Calculated properties

intermetallic PtPd5 (P-6m2) by PET-OMAD-S (machine-learned potential) => formation energy 0.02 eV/atom
wollastonite-type calcium metagermanate by r2SCAN+rVV10 (remark: doubtful: it includes the strain energy of another functional's geometry) => formation energy -2.57 eV/atom; vs measured: formation enthalpy -1285.3 kJ/mol (triclinic, 298 K)
lanthanum yttrium sulfide LaYS2 (R-3m) by BLYP (remark: doubtful: it includes the strain energy of another functional's geometry) => formation energy -2.15 eV/atom
HfTl2Br2I4 (C2/m) by MS2 (remark: doubtful: it includes the strain energy of another functional's geometry) => formation energy -1.01 eV/atom
Y5Ir4Ni (P4/mmm) by r2SCAN => formation energy -0.77 eV/atom
lanthanum cobalt gallium germanide La3CoGa3Ge2 (P-62m) by r2SCAN => formation energy -0.68 eV/atom
BaGa2Se4 (Cccm) by AM05 (remark: doubtful: it includes the strain energy of another functional's geometry) => formation energy -1.17 eV/atom
beta-AlPt by PBEsol => formation energy -0.92 eV/atom; vs measured: AlPt (P213): formation enthalpy -47.95 kcal/mol (298 K)
intermetallic Rh4Ni5 (I4/mmm) by SevenNet-0 (machine-learned potential) => formation energy 0.06 eV/atom
intermetallic Ta2Co3Sn (P6_3/mmc) by HSE06 (remark: doubtful: it includes the strain energy of another functional's geometry) => formation energy 0.26 eV/atom
KHBr2 (I4/mcm) by PET-MAD-S 1.6 (machine-learned potential) => formation energy -1.24 eV/atom
Mg4SiGeO8 (P3m1) by LDA => formation energy -2.89 eV/atom